Computed values

* amorphous InGaZnO4 of low density (4.75 g/cm³), O atom (bonded to 2 Ga and 1 Zn; 2.91 Å from the defect) at an O vacancy holding one H (charge -1; as H on metal; the missing O was bonded to 2 In and 1 Zn; nearest metals In at 2.1 Å, In at 2.1 Å, Zn at 2.2 Å, Zn at 2.7 Å and Zn at 3.6 Å): HSE06 on r2SCAN geometries (remark: such values missed their lab check; a learned potential made the glass; metals trap two of the electrons, and in HSE06 such forms are almost never as stable as charge +1) nuclear quadrupole coupling constant C_Q of ¹⁷O -4.26 MHz